DFT results

[rev-vdW-DF2] Co(CO)4 on Co/Si-terminated CoSi(100) with 4.3 preadsorbed I atoms/nm², 1.17 nm² cell (remark: it may split as it lands): d_min(Co–Si), adsorbate Co to surface Si = 2.38 Å, shortest Co(adsorbate)–Co(surface) bond length = 2.58 Å, d_min(C–Co), adsorbate C to surface Co = 1.84 Å, longest Co-C bond length in the adsorbate = 2.00 Å, longest C-O bond length in the adsorbate = 1.18 Å
[rev-vdW-DF2] Co(CO)4 adsorbed on Si-terminated CoSi2(111) precovered with 5.4 CH3 per nm², 1.12 nm² cell (remark: the surface itself rearranges): d_min(Co–Si), adsorbate Co to surface Si = 2.49 Å, shortest Co(adsorbate)–Co(surface) bond length = 2.70 Å, d_min(C–Co), adsorbate C to surface Co = 1.80 Å, d_min(C–Si), adsorbate C to surface Si = 2.16 Å, d_min(O–Si), adsorbate O to surface Si = 1.85 Å, longest Co-C bond length in the adsorbate = 1.87 Å